formula  system  method  d_min(Mg-Al) [Å]  expansion normal to the boundary relative to the clean boundary [Å]
Mg-decorated Σ13 [001](510) symmetrical tilt boundary in fcc aluminum  substitutional at Al site, 2.46 solute atoms/nm²  DFT (r2SCAN)  2.96  -0.06